Simulation summary

B2GP-PLYP-D3(BJ)//ωB97X-D3(BJ) gives the dissociative attachment process e + MgBr2 → Br + MgBr⁻ in the gas phase (remark: not checked against measurements) a minimum energy thermochemically required for the reaction at 0 K of 2.48 eV.

ωB97M-V//ωB97X-D3(BJ) gives the electron-induced heterolysis Mo(OH)2 → Mo(OH)⁺ + OH⁻ in the gas phase (remark: not checked against measurements) a minimum energy thermochemically required for the reaction at 0 K of 9.96 eV.

PBE0-D3(BJ)//ωB97X-D3(BJ) gives the gas-phase ion-pair formation e⁻ + GaH(OtBu) → GaH⁻ + OtBu⁺ (rearranged) + e⁻ (remark: not checked against measurements) a minimum energy thermochemically required for the reaction at 0 K of 8.08 eV.

ωB97M-V//ωB97X-D3(BJ) gives the gas-phase ion-pair formation e⁻ + Ta(O)H(OiPr)2 → TaO(OiPr)2⁺ + H⁻ + e⁻ (remark: not checked against measurements) a minimum energy thermochemically required for the reaction at 0 K of 9.78 eV.

ωB97M-V//ωB97X-D3(BJ) predicts that the gas-phase dissociative electron attachment e⁻ + RuMe(CO)2 → RuMe(CO)⁻ + CO (remark: not checked against measurements; a ground state's spin is unsure) has a minimum energy thermochemically required for the reaction at 0 K of 0.42 eV.

r2SCAN-D4//ωB97X-D3(BJ) gives the gas-phase dissociative ionization e⁻ + GaMe2(NH2) → GaMe(NH2)⁺ + CH3 + 2 e⁻ (remark: not checked against measurements) a minimum energy thermochemically required for the reaction at 0 K of 9.40 eV.

r2SCAN-D4//ωB97X-D3(BJ) predicts that the gas-phase ion-pair formation e⁻ + MoMeCl2 → MoMeCl⁺ + Cl⁻ + e⁻ (remark: not checked against measurements) has a minimum energy thermochemically required for the reaction at 0 K of 8.63 eV.

B2GP-PLYP-D3(BJ)//ωB97X-D3(BJ) gives the gas-phase ion-pair formation e⁻ + SiH2(OEt)2 → SiH(OEt)2⁺ + H⁻ + e⁻ (remark: not checked against measurements) a minimum energy thermochemically required for the reaction at 0 K of 9.53 eV.

PBE0-D3(BJ)//ωB97X-D3(BJ) gives the gas-phase dissociative ionization e⁻ + GaH2(OtBu) → GaH2 + OtBu⁺ (rearranged) + 2 e⁻ (remark: not checked against measurements) a minimum energy thermochemically required for the reaction at 0 K of 9.79 eV.

ωB97M-V//ωB97X-D3(BJ) predicts that the gas-phase dissociative ionization e⁻ + TiCp(NMe2) → TiCp + NMe2⁺ + 2 e⁻ (remark: not checked against measurements; a ground state's spin is unsure; the ion is taken intact, though it has a lower isomer) has a minimum energy thermochemically required for the reaction at 0 K of 12.49 eV.

PBE0-D3(BJ)//ωB97X-D3(BJ) gives the dissociative attachment process e + TiCl3Br → Br + TiCl3⁻ in the gas phase (remark: not checked against measurements) a minimum energy thermochemically required for the reaction at 0 K of 1.11 eV.

r2SCAN-D4//ωB97X-D3(BJ) predicts that the gas-phase dissociative ionization e⁻ + BMe3(AsH3) → BMe2(AsH3) + CH3⁺ + 2 e⁻ (remark: not checked against measurements) has a minimum energy thermochemically required for the reaction at 0 K of 13.72 eV.

r2SCAN-D4//ωB97X-D3(BJ) predicts that the gas-phase ion-pair formation e⁻ + CFBrI2 → CBrI2⁺ + F⁻ + e⁻ (remark: not checked against measurements) has a minimum energy thermochemically required for the reaction at 0 K of 8.43 eV.

PBE0-D3(BJ)//ωB97X-D3(BJ) predicts that the gas-phase dissociative ionization e⁻ + Si(tBu)F3 → SiF3 + tBu⁺ + 2 e⁻ (remark: not checked against measurements) has a minimum energy thermochemically required for the reaction at 0 K of 10.44 eV.

r2SCAN-D4//ωB97X-D3(BJ) gives the dissociative attachment process e + C2HF5 → H + C2F5⁻ in the gas phase (parent molecule: pentafluoroethane) (remark: not checked against measurements) a minimum energy thermochemically required for the reaction at 0 K of 2.49 eV.

PBE0-D3(BJ)//ωB97X-D3(BJ) predicts that the gas-phase dissociative ionization e⁻ + Ta(NtBu)(NMe2) → Ta(NtBu)⁺ + NMe2 + 2 e⁻ (remark: not checked against measurements; a ground state's spin is unsure) has a minimum energy thermochemically required for the reaction at 0 K of 10.43 eV.